Computed values

Calculations on the (0 1 0) surface plane of Sr$_{3}$Au$_{2}$Ga$_{4}$ (C2/m) (4.5 Å thin film) with DFT (PBEsol) yield a surface formation energy of 0.88 J m-2. Calculations on a (110) film of HfAgCuIn (about 14 Å thick, with Au for the outermost Ag) with DFT (PBEsol) yield a near-Fermi-level density of states (DOS, window half-width ≈ 0.2 eV) of 0.434 states/eV per atom. With MACE-MPA-0 (machine-learned potential), we obtain for In substituting for Sn (site 2 of 2) in ordered Sn$_{0.6}$Ge$_{0.4}$Se$_{2}$ (P$\bar{3}$m1) (1/9 substitution) (remark: doubtful: it includes the strain energy of another functional's geometry) an energy of substitution of 0.40 eV. With DFT (PBEsol), we obtain for a (11$\bar{2}$0) thin film of Ag$_{5}$Al (t$_{film}$ ≈ 9 Å, surface ∥ parent {110}_cubic, outermost Ag → Cd) a near-Fermi-level density of states (DOS, window half-width ≈ 0.2 eV) of 0.327 states/eV per atom. With SOGGA, we obtain for Pt substituting for Ir in TiFeIrIn (F$\bar{4}$3m) (1/8 substitution) a near-Fermi-level density of states (DOS, window half-width ≈ 0.4 eV) of 0.461 states/eV per atom, a net magnetic moment of the simulation cell (spin only) of 0.089 μB and a largest on-site spin moment of 0.956 μB. Experiment gives undoped AgAlGeSe4 (phase not stated) a band gap of 2.02 eV. Calculations on a neutral Ag-on-Ge antisite in AgAlGeSe$_{4}$ (I$\bar{4}$) (35 atoms per supercell) with ωB97X (remark: doubtful: a hybrid seldom loses a moment, so this one has probably kept a false state from its start) yield a calculated largest energy gap near the Fermi level of 2.920 eV, a calculated electronic gap between occupied and empty levels of 0.000 eV, a net magnetic moment of the simulation cell (spin only) of 0.000 μB and a largest on-site spin moment of 0.000 μB. Calculations on a (001) film of MgCd4O5 (about 9 Å thick, with Hg for the outermost Cd) with vdW-DF3-opt1 yield a near-Fermi-level density of states (DOS, window half-width ≈ 0.2 eV) of 0.239 states/eV per atom. Calculations on the (0001) surface of BeO (P63/m) (5.5 Å film) with DFT (r2SCAN) yield a surface formation energy of 1.32 J m-2. With r2SCAN+SOC, we obtain for the (0 1 0) surface plane of Pd$_{4}$BiAs$_{3}$ (Imm2) (12.0 Å thin film) a near-Fermi-level density of states (DOS, window half-width ≈ 0.2 eV) of 0.516 states/eV per atom. Calculations on a neutral S-on-Te antisite in In3GaTeS3 (Pm) (32-atom cell, from the pure elements) with DFT (r2SCAN) yield a formation energy E$_{f}$ of -0.85 eV. Calculations on ordered Si$_{0.75}$Ge$_{0.25}$S$_{2}$ (I$\bar{4}$2m) with rev-vdW-DF2 yield an electron effective mass of 0.49 m0. With hybrid DFT (HSE06), we obtain for the (100) surface of CaFeSn3 (I4mm) (9.4 Å film) a near-Fermi-level density of states (DOS, window half-width ≈ 0.2 eV) of 0.420 states/eV per atom and a near-E$_{F}$ spin polarization of -10.80 %. With DFT (PBEsol), we obtain for Bi substituting for Al (site 2 of 2) in D022 TiAl3 (I4/mmm) (1 in 27) an energy of substitution of 1.18 eV. With hybrid DFT (HSE06), we obtain for BaMnFeP$_{2}$ (I$\bar{4}$m2) a near-Fermi-level density of states (DOS, window half-width ≈ 0.2 eV) of 0.305 states/eV per atom, a near-E$_{F}$ spin polarization of 54.26 % and a largest on-site spin moment of 3.844 μB. Calculations on Ge substituting for Sb in ScHfSb (P4/nmm) (1 in 8) with DFT (PBEsol) yield a near-Fermi-level density of states (DOS, window half-width ≈ 0.4 eV) of 0.788 states/eV per atom. With hybrid DFT (HSE06), we obtain for the (1 1 0) surface plane of BNbO$_{4}$ (F$\bar{4}$3m) (13.4 Å thin film) an ionization potential (IP) of 7.48 eV. In experiments on LaRhSi2 (Cmcm), the band gap is 0 eV (oC16 (CeNiSi2 type), a metal, no gap). With HSE12s+SOC, we obtain for LaRhSi$_{2}$ (Cmcm) a calculated electronic band gap of 0.00 eV. With HISS, we obtain for Ga substituting for Al (3-fold site) in BaSr$_{4}$InAl$_{5}$ (P$\bar{6}$m2) (1/20 substitution) a near-Fermi-level density of states (DOS, window half-width ≈ 0.4 eV) of 0.490 states/eV per atom. Calculations on the (1 1 0) surface plane of VSnS$_{4}$ (Imma) (4.9 Å thin film) with DFT (PBEsol) yield a surface formation energy of 0.25 J m-2. Calculations on Cd substituting for Mn (next to 4 Nb and 4 Ti) in Ti3NbMn4 (Pmmm) (12.5% Cd) with DFT (r2SCAN) (remark: doubtful) yield a net magnetic moment of the simulation cell (spin only) of 3.351 μB. With DFT (PBEsol), we obtain for Mg substituting for Pb in Sc3BPb (R-3m) (1 in 7) an energy of substitution of 2.43 eV. Calculations on Mg$_{2}$Rh (I4/mmm) with hybrid DFT (HSE06) yield a near-Fermi-level density of states (DOS, window half-width ≈ 0.4 eV) of 0.249 states/eV per atom. With r2SCAN-L, we obtain for La$_{4}$AsTe$_{7}$ (P$\bar{4}$m2) (remark: doubtful) a near-Fermi-level density of states (DOS, window half-width ≈ 0.4 eV) of 0.211 states/eV per atom. Calculations on Ni substituting for Al (11-fold site) in Cu$_{2}$Al$_{3}$ (P$\bar{3}$m1) (1/18 substitution) with BEEF-vdW yield a near-Fermi-level density of states (DOS, window half-width ≈ 0.4 eV) of 0.262 states/eV per atom.